Calculated properties

With LDA, we obtain for a two-dimensional crystal of PbSb2Te4 (R-3m) (layer number N = 1) an IP of 5.35 eV.
With PBE+D3(BJ), we obtain for θ-Al2O3 (C2/m) a calculated minimum direct energy gap of 4.918 eV. Measurements on Al2O3 (sapphire, R-3c) find a band gap of 9.0 eV.
With rev-vdW-DF2, we obtain for the (100) face of ordered W0.25Mo0.75 (C2/m) (film thickness 8.9 Å) a workfunction of 4.99 eV.
Calculations on the (100) surface of CoCdAs (P4/nmm) (6.0 Å film) with PBEsol yield a workfunction of 4.54 eV.
Calculations on CoV3 (Pm-3n) with PBE yield a unit-cell parameter a of 4.648 Å. As measured, it has a = 4.675 Å (cubic).
With LDA+SOC, we obtain for a Cl_{Se} center in HfTeSe (P3m1) (on 1 of 9 sublattice sites) a density of states within about 0.4 eV of the Fermi energy of 0.283 states/eV per atom.
With PET-MAD-S 1.6+D3(BJ) (machine-learned potential), we obtain for a sheet of InTe (R3m) (1 layer) an E_f of -0.39 eV atom⁻¹.
Calculations on the (110) face of γ-AlTi (P4/mmm) (film thickness 6.0 Å) with LDA yield a density of states within about 0.2 eV of the Fermi energy of 1.179 states/eV per atom.